First-principles data

1. hexagonal ordered Ge₀.₂₅Si₀.₇₅ [P-6m2, hexagonal]: HSE06 hybrid DFT calculated band-gap energy 0.95 eV
2. CaPdAl6 [P4/mmm]: vdW-DF-cx electronic DOS in a window of about ±0.2 eV centered on the Fermi energy 0.295 states/eV per atom
3. monoclinic K₂ThI₅Br [Cm, monoclinic]: r2SCAN+D3(BJ) ρ_calc 4.000 g/cc, average nearest-neighbor distance ⟨dNN⟩ 3.078 Å, lattice parameter a 8.303 Å, lattice parameter b 14.68 Å, c-axis lattice parameter 7.000 Å, β (conventional cell) 94.09 degrees
4. Mg2AlNbO6 [Fm-3m]: GW (G₀W₀@HSE06) median ħω of optical transitions 9.880 eV